1. elementary step Rh(CH<sub>2</sub>CHCH<sub>2</sub>)(CO)<sub>2</sub>* + O* ⟶ Rh(CH<sub>2</sub>CHCH<sub>2</sub>)(CO)* + CO<sub>2</sub>* on O-precovered Rh(211) at 7.5 O per nm², 1.07 nm² of surface per periodic cell: r2SCAN+rVV10//rev-vdW-DF2 (remark: the same calculation in rev-vdW-DF2 missed its lab check on clean surfaces' barriers; the layer rearranges into a higher form than its reference, and a lower one may exist; the barrier may be too low, as DFT didn't follow the whole path; DFT didn't follow the whole path; the slab's lower magnetic state isn't used) activation barrier from the separately adsorbed reactants 1.45 eV
2. Ir(acac)2(ad) + O(ad) → Ir(CH<sub>3</sub>C(O)CHC(CH<sub>2</sub>)O)(acac)(ad) + OH(ad) on the (100) face of iridium, acac: acetylacetonate: rev-vdW-DF2 (remark: this method missed its lab check; the barrier may be too low, as DFT didn't follow the whole path; the barrier may be far too high, as the path may not begin at the reactant's lowest pose) activation barrier from the separately adsorbed reactants 1.24 eV